DFT results

| Formula | Space group | System | Method | Remark | Mean in-plane stress σ∥ (positive = tensile) [GPa] |
|---|---|---|---|---|---|
| LuScO3 | P3m1 | +2.4% biaxial strain parallel to (0001), zero out-of-plane strain | DFT-PBEsol | - | 9.739 |
| Sn3Pb3S5Se | Cm | -4.5% biaxial strain parallel to (001), zero out-of-plane strain | PET-OMat-S (machine-learned potential) | - | -6.844 |
| Li2GeTeO6 | R3 | -1.5% (11-20) biaxial strain | DFT-PBE | - | -5.120 |
| PdS2 | Pbca | +1% biaxial strain in the (001) plane | PBE+D3(BJ) | - | 1.183 |
| Ge2SiN4 | Pm | +1% biaxial strain in the (001) plane | DFT-PBEsol | - | 3.701 |
| ordered Sn0.5Ge1.5SiN4 | Pm | +1.6% biaxial strain parallel to (001), zero out-of-plane strain | DFT-PBEsol | - | 5.524 |
| SnSi2Ge3 | I-4m2 | +3% (001) biaxial strain | DFT-r2SCAN | - | 3.643 |
| KCl (potassium chloride) | - | -3.6% (001) biaxial strain | DFT-PBE | - | -1.928 |
| Al2YLaO6 | R32 | -2% (10-10) biaxial strain | MACE-MPA-0 (machine-learned potential) | - | -8.417 |
| RuHfSr2O6 | P4/mcc | -1.2% (001) biaxial strain | DFT-PBE | - | -3.906 |
| Zn2Cu3Ca | Cmmm | -1% (010) biaxial strain | DFT-PBE | doubtful | -1.359 |
| InGa3AlSb5 | Imm2 | +2.4% biaxial strain in the (001) plane | DFT-PBE | - | 1.519 |
| GeSi2N4 | P2_1/m | -3% (001) biaxial strain | DFT-PBEsol | - | -13.57 |
| Zn2Cd5SSe6 | R3m | +4.5% (10-10) biaxial strain | DFT-PBEsol | - | 3.515 |
| ordered Mg0.25Cd0.5Zn0.25Te | Cm | +2% biaxial strain parallel to (001), zero out-of-plane strain | DFT-PBE | - | 1.498 |
| Ni6PtFe | P4/mmm | +3% (001) biaxial strain | DFT-PBEsol | - | 6.585 |
| MoWO6 | P4mm | +2.25% biaxial strain in the (001) plane | DFT-r2SCAN | - | 9.749 |
| HfTiO4 | C2/m | +2.4% biaxial strain in the (001) plane | DFT-PBEsol | - | 6.785 |
| ordered Sn0.75Ge0.25O2 | C2/m | +3% biaxial strain parallel to (001), zero out-of-plane strain | DFT-PBEsol | - | 12.32 |
| m-hafnium oxide | - | +1.2% (001) biaxial strain | DFT-r2SCAN | - | 5.282 |
| ScAlSi2O7 | C2 | +1.5% biaxial strain in the (100) plane, other dimensions held | DFT-PBE | - | 5.071 |
| ordered Ba0.5Sr0.5HfO3 | Fm-3m | +1.6% (110) biaxial strain | DFT-PBEsol | - | 5.162 |
| ordered In1.5Ga0.5O3 | R3 | +2.4% biaxial strain parallel to (0001), zero out-of-plane strain | DFT-PBE | - | 8.840 |
| BiInCuZr | P4/nmm | +2% biaxial strain parallel to (001), zero out-of-plane strain | DFT-PBE | doubtful | 3.652 |
| Co3RuGeSi3 | R3 | +0.75% (0001) biaxial strain | DFT-PBEsol | doubtful | 2.701 |
| MoSeTe | P-6m2 | -3% biaxial strain in the (0001) plane, other dimensions held | rev-vdW-DF2 | - | -6.468 |
| InAg3Au | R3m | +0.75% (0001) biaxial strain | DFT-r2SCAN | - | 0.822 |
| PdAg2P2O7 | C2/c | +2% biaxial strain parallel to (010), zero out-of-plane strain | DFT (LDA) | doubtful: a control may not isolate what it is meant to, or may not be quite as described | 4.392 |
| Bi6GaIn5 | P-4m2 | -0.75% (100) biaxial strain | DFT-PBEsol | - | -0.411 |
| ordered Sn0.5Ge0.5O2 | Pmn2_1 | -2.4% biaxial strain parallel to (001), zero out-of-plane strain | DFT-PBE | - | -12.18 |
| PtCuSn2 | Pnnm | +3% biaxial strain in the (001) plane | DFT-PBE | doubtful | 3.276 |
| SnCsBrI2 perovskite | P4/mmm | +1.5% (001) biaxial strain | DFT-r2SCAN | - | 0.638 |